According to HSE06, Co6Sn5Al (space group Cmmm) (+3.6% biaxial strain in the (010) plane) has a theoretical Eg of 0.0 eV.

According to HSE06, ScNiC2 (space group P4/nmm) has a density of states N(E) averaged over approximately EF ± 0.2 eV of 0.285 states/eV per atom.